DFT (PBEsol) gives orthorhombic Ti2Mo2N3 (Cmmm, orthorhombic) a ρ of 7.50 g/cc, an E_compound − E_competing phases of 110 meV atom⁻¹ and a density of states at the Fermi energy of 0.52 per eV per atom.
r2SCAN meta-GGA predicts that triclinic Os2Ga5Si (P1, triclinic) (without spin polarization) has a cell volume per atom of 17.4 Å3/atom.
r2SCAN+rVV10 predicts that tetragonal Be2GeTe4 (I-4, tetragonal) has a bulk modulus of 45 GPa.
r2SCAN+rVV10 gives orthorhombic Rb2Mg17Te18 (Cmm2, orthorhombic) a total magnetic moment per atom of 0.00 Bohr magnetons per atom.
HSE06 hybrid DFT predicts that BaSrMg2Ta2N6 (Pmmn) has a calculated smallest direct band-gap energy E_g,dir of 2.34 eV.
HSE06 hybrid DFT gives BeRh2O4 (Fd-3m) a cell volume per atom of 9.4 Å3/atom.
r2SCAN meta-GGA gives monoclinic Co7Zn2 (C2/m, monoclinic) a calculated VBM–CBM gap of 0.00 eV.
RPBE predicts that rhombohedral Ra3Sn2Te6 (R-3c, rhombohedral) (compare: mixture) has a volume V from the Hammer–Hansen–Nørskov functional (RPBE) of 48.42 Å3/atom and a RPBE enthalpy of formation ΔH_f at 0 K of -0.997 eV/atom.
r2SCAN meta-GGA gives skutterudite Sn3Ir2S3 (R-3, rhombohedral) a ρ of 8.28 g/cc, an E_compound − E_competing phases of -48 meV atom⁻¹ and an E_coh of 4.67 eV/atom. As measured, IrSn1.5S1.5 (alloy, skutterudite-type, ordered anions, R-3) has a density of 8.42 g/cm³ (298 K, X-ray density).
r2SCAN meta-GGA gives tetragonal HfSn2O6 (P4_2/mnm, tetragonal) a ρ of 7.69 g/cc, an E_compound − E_competing phases of 34 meV atom⁻¹ and an E_coh of 5.80 eV/atom.
r2SCAN meta-GGA gives orthorhombic YOBr (Pmmn, orthorhombic) a total magnetic moment per atom of 0.00 Bohr magnetons per atom.
r2SCAN meta-GGA gives cubic Rh2InSb (Fm-3m, cubic) a calculated VBM–CBM gap of 0.00 eV.